Q: What does rVV10 give for LaCoSi2 (space group Cmcm)?
A: The magnetization M is 0.12 μB per atom.

Task: estimate the DFT-PBEsol result for TiCu (space group Pmma).
Answer: magnetization M 0.12 μB per atom

Q: What does DFT-r2SCAN give for BeMn4Se2Te3 (space group Cm) (remark: not the ground state)?
A: The magnetization M is 2.00 μB per atom.

Task: estimate the DD-r2SCANH result for defect chalcopyrite MnGa2S4 (+1.5% (001) biaxial strain).
Answer: magnetization M 0.71 μB per atom

Q: What does rVV10 give for FeC2N2S2 (space group C2/m) (uniaxial [100] strain of +1.5%, laterally clamped) (remark: not the ground state)?
A: The magnetization M is 0.57 μB per atom.

Task: estimate the TM result for Ir3WO8 (space group Immm).
Answer: magnetization M 0.04 μB per atom

Q: What does DFT (LDA) give for FeGe2 (space group I4/mcm) (-1.6% uniaxial strain along [001])?
A: The magnetization M is 0.36 μB per atom.

Q: What does DFT-HSE06 give for D022 VPd3 (space group I4/mmm) (+1% biaxial strain in the (001) plane) (remark: doubtful: the run may have ended in a false, metastable or unconverged electronic or spin state)?
A: The magnetization M is 0.60 μB per atom.

Task: estimate the r2SCAN+SOC result for TiFe2Sn (space group Fm-3m) (lattice fixed to that of TiRu2Sn) (remark: doubtful).
Answer: magnetization M 0.92 μB per atom

Q: What does DFT-PBEsol give for CoAgInSe3 (space group Cm) (remark: not the ground state)?
A: The magnetization M is 0.38 μB per atom.

Q: What does DFT-PBEsol give for Ti4NbCo (space group P4/mmm) ([001]–[100] shear strain: +4.5%)?
A: The magnetization M is 0.03 μB per atom.

Q: What does DFT (LDA) give for Cu2MnSiSe4 (space group I-42m) (-0.8% (001) biaxial strain)?
A: The magnetization M is 0.62 μB per atom.

Task: estimate the optB86b-vdW result for ZnFeSb (space group P4/nmm) (lattice fixed to that of CuFeSb).
Answer: magnetization M 0.73 μB per atom

Q: What does DFT-PBEsol give for NbCoPdSi2 (space group I-4m2)?
A: The magnetization M is 0.05 μB per atom.

Task: estimate the N12 result for CaRhF6 (space group R-3).
Answer: magnetization M 0.12 μB per atom

Q: What does MS-B86bl give for CrO (space group P42/mmc) (remark: not the ground state)?
A: The magnetization M is 1.71 μB per atom.

Task: estimate the DFT-r2SCAN result for Er2BiO2 (space group I4/mmm) (lattice fixed to that of La2BiO2).
Answer: magnetization M 1.13 μB per atom

Task: estimate the DFT-r2SCAN result for La2CrMoO8 (space group C2) (+2% uniaxial strain along [001]).
Answer: magnetization M 0.17 μB per atom

Task: estimate the DFT-HSE06 result for MnIrTe (space group F-43m).
Answer: magnetization M 1.37 μB per atom

Task: estimate the DFT-HSE06 result for CaMn2Si2N (space group I4/mmm) (remark: not the ground state).
Answer: magnetization M 1.05 μB per atom

Q: What does DFT-HSE06 give for CoPt2 (space group Immm)?
A: The magnetization M is 0.96 μB per atom.

Task: estimate the TASK result for CrCdGaF6 (space group P312).
Answer: magnetization M 0.33 μB per atom

Task: estimate the DFT-HSE06 result for CrPt2Pd (space group P4/mmm).
Answer: magnetization M 0.67 μB per atom

Q: What does PBEsol+SOC give for FeIr3 (space group I4/mmm)?
A: The magnetization M is 0.70 μB per atom.